Simulation summary

## (V_O + F) near the interface of polar-oriented GaN with overlying SiO$_2$, 1.2 Å into the amorphous SiO2 from interface 1, the Ga face, (0001), of GaN against SiO2
HISS results
remark: one site in one model; includes a wider rearrangement of the stack; the same calculation in HSE06 missed its lab check
(+1/-1) charge transition level above the VBM of GaN: 3.53 eV